Calculated properties

We ran optB88-vdW//r2SCAN+rVV10 on the reaction O-[C4H12NSi]* + HfCp2Cl2 → O-Hf(C5H5)2Cl* + [C4H12NSi]Cl (HfCp2Cl2 = dichlorobis(cyclopentadienyl)hafnium) at a full inhibitor layer of bis(dimethylamino)dimethylsilane (bound by SiMe2(NMe2)2 + H* → SiC4H12N* + C2H7N; 2.1 per nm²), less one molecule per cell, on amorphous SiO$_2$ film surface with an areal OH density of 4.1/nm² (1.45 nm² supercell) (remark: not checked against measurements; a spectator ligand has slipped on or left its metal; one patch of a glass that a learned potential made; the reference layer relaxed to a lower form; the slab has a lower form) and found that its apparent activation energy relative to the separated reactants is 1.75 eV and its activation energy from the adsorbed state is 2.87 eV.

When the reaction HfCp(NMe2)3 → C11H22HfN3* + H* (by C-H scission; HfCp(NMe2)3 = (cyclopentadienyl)tris(dimethylamido)hafnium) at a full inhibitor layer of benzenethiol (bound by PhSH → C6H5* + S* + ½ H2; 1.9 per nm²), less one molecule per cell, on clean Ru(0001) (1.57 nm² supercell) is calculated with r2SCAN+rVV10 (remark: not checked against measurements), the apparent activation energy relative to the separated reactants is -1.47 eV, the activation energy from the adsorbed state is 0.70 eV, the ΔE$_{TS}$, inhibited minus uninhibited surface, each at its best site is 1.58 eV and the energy of the adsorbed products relative to the separated reactants is -2.27 eV.

We ran HSE06-D3(BJ)//r2SCAN+rVV10 on the reaction N-H* + HfI4 → N-HfI3* + HI at a full inhibitor layer of acetic acid (bound by AcOH + NH2* → C2H3O2* + NH3; 4.3 per nm²) on amorphous Si3N4 with 4.3 NH2 and 4.3 NH per nm² (1.16 nm² cell) (remark: not checked against measurements; its edge-sharing tetrahedra may be unusually reactive; one patch of a glass that a learned potential made; the slab has a lower form) and found that its apparent activation energy relative to the separated reactants is 0.08 eV, its activation energy from the adsorbed state is 1.68 eV, its ΔE$_{TS}$, inhibited minus uninhibited surface, each at its best site is 1.90 eV, its energy of the adsorbed products relative to the separated reactants is -0.44 eV and its reaction energy from the separated reactants to the separated products is -0.35 eV.

We ran HSE06-D3(BJ)//r2SCAN+rVV10 on the reaction O-H* + MoO2Cl2 → O-MoO2Cl* + HCl at a full inhibitor layer of butylphosphonic acid (bound by BuPO3H2 + OH* → PC4H10O3* + H2O; 5.4 per nm²), less one molecule per cell, on amorphous Al$_2$O$_3$ film surface with an areal OH density of 7.2/nm² (1.11 nm² supercell) (remark: not checked against measurements; a higher saddle may lie on the way; one patch of a glass that a learned potential made; the reference layer relaxed to a lower form; the slab has a lower form) and found that its apparent activation energy relative to the separated reactants is -0.29 eV and its activation energy from the adsorbed state is 0.94 eV.

We ran rev-vdW-DF2//r2SCAN+rVV10 on the reaction Mo(C6H6)2 → C12H11Mo* + H* (by C-H scission) at a full inhibitor layer of (dimethylamino)trimethylsilane (bound by SiMe3(NMe2) → SiC5H14N* + ½ H2; 2.0 per nm²) on bare Mo(110) (1.54 nm² cell) (remark: not checked against measurements; a structure isn't fully relaxed; an unconfirmed saddle; the inhibitors move aside, over an unknown barrier) and found that its apparent activation energy relative to the separated reactants is 0.60 eV and its ΔE$_{TS}$, inhibited minus uninhibited surface, each at its best site is 3.53 eV.

When the reaction Hf(NMe2)4 → C8H23HfN4* + H* (by C-H scission; Hf(NMe2)4 = tetrakis(dimethylamido)hafnium) at a full inhibitor layer of isopropanol (bound by iPrOH → C3H7O* + ½ H2; 4.0 per nm²), less one molecule per cell, on clean W(110) (1.48 nm² supercell) is calculated with rev-vdW-DF2//r2SCAN+rVV10 (remark: not checked against measurements; from a constrained structure, not a true saddle), the apparent activation energy relative to the separated reactants is 0.44 eV, the activation energy from the adsorbed state is 1.03 eV and the ΔE$_{TS}$, inhibited minus uninhibited surface, each at its best site is 3.48 eV.

We ran r2SCAN+rVV10 on the reaction O-[C3H9Si]* + HfCl4 → O-HfCl3* + [C3H9Si]Cl at a full inhibitor layer of (dimethylamino)trimethylsilane (bound by SiMe3(NMe2) + H* → SiC3H9* + C2H7N; 2.5 per nm²) on amorphous HfO$_2$ film surface with an areal OH density of 6.7/nm² (1.19 nm² supercell) (remark: not checked against measurements; one patch of a glass that a learned potential made) and found that its apparent activation energy relative to the separated reactants is -0.10 eV, its activation energy from the adsorbed state is 1.17 eV, its energy of the adsorbed products relative to the separated reactants is -1.36 eV and its reaction energy from the separated reactants to the separated products is -1.01 eV.

We ran r2SCAN+rVV10 on the reaction [C4H12NSi]* + Ru(tmm)(CO)3 → [C4H12NSi]Ru(tmm)(CO)2* + CO (Ru(tmm)(CO)3 = tricarbonyl(trimethylenemethane)ruthenium) at a full inhibitor layer of bis(dimethylamino)dimethylsilane (bound by SiMe2(NMe2)2 + H* → SiC4H12N* + C2H7N; 2.0 per nm²), less one molecule per cell, on amorphous TiO$_2$ film surface with an areal OH density of 4.1/nm² (1.46 nm² supercell) (remark: not checked against measurements; an unconfirmed saddle; one patch of a glass that a learned potential made) and found that its apparent activation energy relative to the separated reactants is 1.50 eV and its activation energy from the adsorbed state is 2.29 eV.

When the reaction Ru(EtCp)(dmpd) → Ru(dmpd)* + EtCp* (Ru(EtCp)(dmpd) = (2,4-dimethylpentadienyl)(ethylcyclopentadienyl)ruthenium) at a full inhibitor layer of butylphosphonic acid (bound by BuPO3H2 → PC4H10O3* + ½ H2; 5.6 per nm²), less one molecule per cell, on bare TiN(100) surface (1.78 nm² supercell) is calculated with optB88-vdW//r2SCAN+rVV10 (remark: not checked against measurements; a surface atom is drawn up, over an unknown barrier; its electronic state is in doubt; the top may be a constrained point on the way into the layer), the apparent activation energy relative to the separated reactants is 7.63 eV and the ΔE$_{TS}$, inhibited minus uninhibited surface, each at its best site is 7.45 eV.

When the reaction HfCl4 → HfCl3* + Cl* at a full inhibitor layer of pivalic acid (bound by tBuCOOH → C5H9O2* + ½ H2; 3.4 per nm²) on bare Cu(111) (1.48 nm² cell) is calculated with r2SCAN+rVV10 (remark: not checked against measurements; the inhibitors move aside, over an unknown barrier; the top may be a constrained point on the way into the layer), the apparent activation energy relative to the separated reactants is 0.48 eV and the ΔE$_{TS}$, inhibited minus uninhibited surface, each at its best site is 1.59 eV.